{"formula": "amorphous Al2O3 with 7.2 OH per nm²", "case": "reaction O-H* + HfCpCl3 → O-Hf(C5H5)Cl2* + HCl (HfCpCl3 = trichloro(cyclopentadienyl)hafnium), 1.11 nm² cell, gas at 10 Pa", "xc": "transition-state theory on ωB97M-V//r2SCAN+rVV10", "remark": "r2SCAN+rVV10 missed its lab check on sticking probabilities; a higher saddle may lie on the way; a lower path may exist; includes a surface proton's move; one patch of a glass that a learned potential made; other bonds change too; the slab has a lower form; with estimated vibrations", "log10 of the net rate per site in s⁻¹ at 150 °C, ignoring competing reactions": 1.2, "log10 of the net rate per site in s⁻¹ at 250 °C, ignoring competing reactions": 3.4, "log10 of the net rate per site in s⁻¹ at 350 °C, ignoring competing reactions": 4.0, "log10 of the net rate per site in s⁻¹ at 450 °C, ignoring competing reactions": 3.9}
{"formula": "clean Ru(0001)", "case": "reaction Ru(cymene)(chd) → Ru(cymene)* + chd* (Ru(cymene)(chd) = (1,3-cyclohexadiene)(p-cymene)ruthenium) at a full inhibitor layer of bis(dimethylamino)dimethylsilane (bound by SiMe2(NMe2)2 → SiC6H17N2* + ½ H2; 1.9 per nm²), 1.57 nm² slab cell, gas phase at 10 Pa", "xc": "transition-state theory on rev-vdW-DF2//r2SCAN+rVV10", "remark": "not checked against measurements; from a constrained structure, not a true saddle; the final products' energy is unknown; the inhibitors move aside, over an unknown barrier; the top may be a constrained point on the way into the layer; with estimated vibrations", "log10 of the net rate per site in s⁻¹ at 150 °C, ignoring competing reactions": -49.3, "log10 of the net rate per site in s⁻¹ at 250 °C, ignoring competing reactions": -40.4, "log10 of the net rate per site in s⁻¹ at 350 °C, ignoring competing reactions": -34.3}